Calculated properties

- thermal ALD of Rh on Rh(100) from Rh(C2H4)2Cp, then O2, doses: 10 Pa for 2 s then 100 Pa for 10 s, with 5 s purges: a mean-field microkinetic model on rev-vdW-DF2 (worse than guessing on published processes) (remark: this model missed its lab check; the precursor already loosens a ligand as it lands; the model has no sink for the precursor's carbon, so any that stays limits growth; no sign that the precursor is stable; saturation is unsure, as dense layers rebuild the surface; the precursor may go on decomposing, so the real window may end far lower; the film may be impure) highest temperature of the ALD window (scanned from 50 to 400 °C) 400 °C